Within rev-vdW-DF2//r2SCAN+rVV10, the reaction [C5H14NSi]* + Hf(MeCp)2Me(OMe) → Me* + [C5H14NSi]Hf(MeCp)2(OMe)* (Hf(MeCp)2Me(OMe) = methoxo(methyl)bis(methylcyclopentadienyl)hafnium) at a full inhibitor layer of (dimethylamino)trimethylsilane (bound by SiMe3(NMe2) → SiC5H14N* + ½ H2; 1.9 per nm²) on bare Ru(0001) (1.57 nm² cell) (remark: not checked against measurements) is found to have a ΔEr for forming the adsorbed products from the non-interacting reactants of 0.53 eV.

the surface step Mo(CH2CHCH2)* + O* → Mo(CH2CCH2)* + OH* on the (111) face of molybdenum was studied in RPBE//rev-vdW-DF2 (remark: this method puts whole depositions too far uphill), where its ΔrE for separately adsorbed species equals 0.55 eV.